Calculated properties

| Crystal | Symmetry | Method | Formation energy per atom [eV per atom] |
|---|---|---|---|
| LaCu2Zn5 | Immm | DFT-r2SCAN | -0.23 |
| KNa2PuO5 | Immm | r2SCAN+U | -2.21 |
| Ca2Pt3CuSb4 | P-4m2 | DFT-r2SCAN | -0.70 |
| LaCu4Ga8 | I4/mmm | DFT-r2SCAN | -0.23 |
| CaMg2Au2 | I4/mmm | DFT-r2SCAN | -0.65 |
| K3In(AsO4)2 | C2/m | DFT-r2SCAN | -1.82 |
| RbTiF4 | Cmcm | r2SCAN+U | -3.54 |
| BaAs | C2/m | r2SCAN+rVV10 | -1.26 |
| BiNi2Te3 | P-3m1 | r2SCAN+rVV10 | -0.21 |
| SbHSF10 | P21/c | r2SCAN+rVV10 | -2.12 |
| LiNi2Br6 | C2/m | r2SCAN+U+rVV10 | -0.75 |
| MgZr | P-3m1 | DFT-r2SCAN | 0.04 |
| AlAsS4 | P222 | r2SCAN+rVV10 | -0.49 |
| NaCo2(SeO4)2(OH)·H2O | Cm | r2SCAN+U | -1.20 |
| Hf5Ru6Al | Immm | DFT-r2SCAN | -0.86 |
| Cs2KTe3 | Cmcm | r2SCAN+rVV10 | -0.99 |
| La6P2TeSe3 | C2/m | r2SCAN+rVV10 | -2.09 |
| C14H13Cl2NO4 | P-1 | r2SCAN+rVV10 | -0.22 |
| La5IrGe2 | Pnma | DFT-r2SCAN | -0.86 |
| Y2W4Al3C3 | C2/c | DFT-r2SCAN | -0.36 |
| FrNi2Te3 | P-3m1 | r2SCAN+rVV10 | -0.45 |
| Pd8AuZn2 | C2/m | DFT-r2SCAN | -0.28 |
| Ga2SnI6 | R3 | r2SCAN+rVV10 | -0.53 |
| Cs2Li2TiS4 | P42/mcm | r2SCAN+rVV10 | -1.63 |